Computed values

- clean Ir(111) surface, surface Ir atom (bonded to 9 Ir, and to S of the adsorbate; 0.2 Å above the adsorbate-free surface's top heavy atom) beside intact adsorbed SF4, 0.98 nm⁻² coverage: PBEsol ΔSCF on r2SCAN+rVV10 geometries (remark: its lab check passed, but had no case like this; at best metastable, as a reacted form is lower) core-level Ir 4f7/2 binding energy (from the Fermi level, calibrated to one measured line) 60.77 eV, core-level Ir 4f7/2 binding-energy shift (relative to the substrate's own line) -0.03 eV